Computed values

formula & space group & method & result \\
\hline
Ni3Bi2Te2 & No. 12 & r2SCAN+rVV10 & product of resistivity and electron mean free path along the least favourable axis 21.5 ×10⁻¹⁶ Ω m² \\
CaScGa2 & No. 123 & DFT (r2SCAN) & real relative permittivity (n² − k²) at 633 nm 3.2; absorptive part ε_2 of the complex permittivity for 633 nm light 25 \\
Zr2Co5B4 & Fmmm & DFT (r2SCAN) & absorption cross section per unit volume of a small sphere in water from 400 to 700 nm 15 μm²/μm³; absorption cross section per unit volume of a small sphere in water from 700 to 1350 nm 4.5 μm²/μm³ \\
Ba2PdIrO6 & I4/m & DFT (r2SCAN) & max. atomic-sphere spin moment m_s 1.02 μB \\